With DFT (LDA), we obtain for the (100) surface of θ-Al2O3 in C2/m (17.4 Å film) a VBM depth below vacuum of 7.24 eV.

Calculations on the (11-20) surface of AlGaInP3 in P3m1 (t_film = 7.9 Å) with rSCAN yield a VBM depth below vacuum of 5.77 eV.

Calculations on a sheet of Sb2SeTe2 in R3m (2 layers) with DFT-HSE06 (remark: doubtful) yield a VBM depth below vacuum of 5.49 eV.

With PW91, we obtain for the neutral point defect V_Te (3-fold site) in a sheet of Sb2Te3 (biaxial strain ε_∥ = -2%, cell size 45 atoms) a VBM depth below vacuum of 4.56 eV.

With HSE06@PBE, we obtain for a sheet of In2TeSe (remark: doubtful) a VBM depth below vacuum of 5.82 eV.

With DFT-PBEsol, we obtain for the (1 0 0) surface of matlockite-type PbFBr (t_film = 4.1 Å) a VBM depth below vacuum of 6.84 eV.

With PBE0@PBE, we obtain for the (11-20) surface of AlBN2 in P3m1 (4.3 Å film) a VBM depth below vacuum of 6.15 eV.

Calculations on the (1 1 0) surface of WBaO4 in I4_1/amd (t_film = 5.7 Å) with DFT-PBE yield a VBM depth below vacuum of 6.60 eV.